Computed values

* Hf-Ta-Bi compound Hf3Ta3Bi2 (space group R32), (02-21) surface plane: r²SCAN vacuum work function 3.71 eV
* A15 Nb3In, (221) surface plane: r²SCAN vacuum work function 3.94 eV